{"compound": "α-Al2O3(0001), clean to start with, with oxygen replaced by 2 fluorine atoms at 7.3 per nm²", "system": "recoil ejection of AlF from the surface, kick along the outward normal to the group AlF as a whole, which has 1 Al-O and 2 Al-F bonds to the surface and whose Al lies 0.88 Å below the highest atom, 1.37 nm² cell at 0 K", "method": "r2SCAN", "pre-recoil Al–O bond distance between the kicked species and the surface [Å]": 1.72, "average Al-F bond length to the surface before the kick [Å]": 1.77, "Al-F interatomic distance within the group, before the kick [Å]": 1.64, "total QTAIM charge of the group prior to recoil [e]": 1.68, "Bader charge on the kicked Al atom before the kick [e]": 2.51, "mean Bader charge on the bonded F neighbors before the kick [e]": -0.86}